Calculated properties

crystal & space group & case & theory & remark & result \\
\hline
Ba1 Ge2 Mg4 Si1 & P4/mmm, No. 123 & neutral Si-site vacancy, 32-atom cell, from the pure elements & HSE06 & doubtful: it includes the strain energy of another functional's geometry & E$_{f}$ 2.03 eV \\
LaBiO2Br2 & P4mm & - & PBEsol & - & average volume per atom 20.5 Å³ per atom \\
HfAg5 & P4/mmm & - & mBEEF & - & density of states within about 0.4 eV of the Fermi energy 0.481 states/eV per atom \\
Cd3 Mg2 S6 Zn1 & P3m1, No. 156 & substitutional Cu on the Cd site (site 1 of 3), 1 in 12 & HSE06 & doubtful: it includes the strain energy of another functional's geometry & substitution energy E$_{sub}$ 1.97 eV \\
Cu1 In1 Mg2 S4(100) slab & I$\bar{4}$2m, No. 121 & 11.2 Å film & HSEsol & doubtful: it includes the strain energy of another functional's geometry & surface energy 1.24 J m-2 \\
N5 Nb3 V2 & P$\bar{6}$m2, No. 187 & substitutional As on the N site (next to 3 Nb and 3 V), 1 in 20 & r2SCAN+D3(BJ) & - & substitution energy E$_{sub}$ 4.84 eV \\
C3 Si2 W1 & - & (010)-oriented slab, about 14 Å thick (on the ordered crystal's own axes) & HSE06 & - & E$_{vac}$ − E$_{F}$ 5.29 eV \\
Al1 Ga1 Ru1 & Fdd2, No. 43 & - & PBEsol & doubtful: two programs disagree under PBEsol & energy relative to the composition-weighted average of RuAl$_{2}$ and RuGa$_{2}$ in their Fddd forms -9.636 meV per atom \\
La2Pd5P2 & P4/mmm & S substituting for P, 1 in 8 & HSE06 & - & density of states within about 0.4 eV of the Fermi energy 0.230 states/eV per atom \\
FePt2Ni & I-4m2 & - & LDA & doubtful: it includes the strain energy of another functional's geometry & enthalpy of formation -0.08 eV/atom \\
Pt3Te8 & R-3 & (0001) surface, 7.2 Å film & HISS & - & calculated electronic band gap 0.00 eV \\
N1 Sn1 Zr3 & Cmcm, No. 63 & substitutional P on the N site, 1 in 6 & N12 & - & substitution energy E$_{sub}$ 0.77 eV \\
Cu2 Pt1 Rh1(11$\bar{2}$0) slab & R3m, No. 160 & 6.6 Å film & r2SCAN & doubtful & density of states within about 0.2 eV of the Fermi energy 1.156 states/eV per atom \\
Ga1 Mg1(11$\bar{2}$0) slab & P$\bar{6}$m2, No. 187 & 4.7 Å film & HSE06 & - & calculated electronic band gap 0.00 eV \\
ScW2Fe9 & R-3m & neutral W vacancy, 36-atom cell & PBEsol & - & spin polarisation near the Fermi level -2.27 %; total spin magnetic moment of the cell 34.03 μ_B; largest single-site spin moment (m$_{max}$) 1.809 μ_B \\
H3 Lu1 & P$\bar{3}$c1, No. 165 & substitutional Hf on the Lu site, 1 in 6 & r2SCAN & - & a-axis length 6.037 Å; c-axis lattice parameter 6.277 Å; mean dopant–neighbour distance over the 11 closest atoms 2.101 Å; relative change in volume per atom -3.657 % \\